Simulation summary

Mg₂P₂Sr in P3̄m1, no. 164 | HSE12s | computed smallest direct gap 2.944 eV
ecandrewsite (O₃TiZn) | v2-sregTM | computed widest gap near the Fermi level 3.229 eV | computed gap between filled and empty levels 3.229 eV; vs expt.: band gap = 3.1 eV
Sr2ZnP2 in Ibam | MACE-MPA-0 (machine-learned potential) | formation energy -0.9 eV per atom
Au₄Ge₂HgS₈Zn in Pm, no. 6 | r²SCAN | density 6.645 g/cm³ | mean distance to the nearest neighbour 2.287 Å | lattice constant a 6.608 Å | lattice constant b 7.675 Å | lattice constant c 7.172 Å | β of the conventional cell 90.51 °
M-type GdO₄Ta in C2/c, no. 15, Eu replacing Gd (Eu_{Gd}), 1/4 substitution | HSE | computed gap between filled and empty levels 3.598 eV | net spin moment of the cell 27 μB | largest spin moment on one atom 6.843 μB
AgBr, (110) slab, approximately 14 Å thick, with Rb on the outermost Ag sites | DFT-LDA | ionization energy 1.9 eV
Mn2CoO6, neutral Co-on-Mn antisite in a sheet, 27-atom cell | HISS (remark: not the ground state) | ionization energy 10.3 eV
hcp Ba in P6₃/mmc, no. 194, (101̄0)-oriented surface, 15.0-Å-thick slab | optB88-vdW | work function 2.5 eV; vs expt.: Ba (Im-3m): work function = 2.5 eV (approximate value, photoelectric)
HfMoSi₄ in P4/mmm, no. 123 | HSE (remark: doubtful: it includes the strain energy of another functional's geometry) | formation energy -0.4 eV per atom
AlNi₂Pt₆ in C2/m, no. 12, (001)-oriented surface, 7.7-Å-thick slab | HSE (remark: doubtful) | work function 5.1 eV
Cr3Si-type PtTi₃, Nb replacing Ti (Nb_{Ti}), 1/24 substitution | r²SCAN | density of states within about 0.4 eV of the Fermi level 1.107 states/eV per atom
SrMgAuAg in R3m | PET-OMAD-S (machine-learned potential) | formation energy -0.4 eV per atom
RbScTe2 in P63/mmc | GGA-PBEsol | computed smallest direct gap 1.314 eV
Hf₂O₈SiSn in Imm2, no. 44 | r²SCAN | electron effective mass 0.44 electron masses
Pd₂TiZn in I4/mmm, no. 139 | r2SCAN+rVV10 (remark: doubtful: the average over energy may be far from the value at the Fermi level itself, and can even change the other way) | density of states within about 0.4 eV of the Fermi level 0.703 states/eV per atom
Br₂Cl₂Mn in P1̄, no. 2, neutral H interstitial (Hᵢ), 30-atom cell, chemical potentials of the pure elements | rVV10 | formation energy -0.2 eV
FePtCu2 in I-4m2 | SevenNet-0 (machine-learned potential) | lowest optical phonon at the zone centre (negative if imaginary) 114.6 cm⁻¹
Au3Ag2CuIn2 in Cm, (010) surface, 7.5 Å film | r²SCAN | surface energy 0.6 J/m²
bridgmanite (MgSiO3) in Pnma | HISS | computed widest gap near the Fermi level 9.450 eV | computed gap between filled and empty levels 9.450 eV; vs expt.: MgSiO3 (enstatite, Pbca): band gap = 8.8 eV (300 K, normal-incidence specular reflectance)
A15 AlNb₃ in Pm3̄n, no. 223, Bi replacing Nb (Bi_{Nb}), 1/24 substitution | SevenNet-l3i5 (machine-learned potential) | substitution energy 1.0 eV
AgCuOTe in P4/nmm, no. 129, (100)-oriented surface, 5.6-Å-thick slab | SG4 (remark: doubtful) | density of states within about 0.2 eV of the Fermi level 0.647 states/eV per atom
GeSi8C3 in Pmm2, neutral Ge-on-C antisite (next to 1 C), 24-atom cell | HSE | density of states within about 0.4 eV of the Fermi level 0.042 states/eV per atom
C₃W₄ in I4/mmm, no. 139, neutral W vacancy defect (Vac_{W}) (4-fold site), in the carbon-rich limit, using a cell of 35 atoms | GGA-PBEsol | formation energy 1.7 eV
FrLiPo in P4/nmm, no. 129, (100)-oriented surface, 15.4-Å-thick slab | GGA-PBEsol | surface energy 0.3 J/m²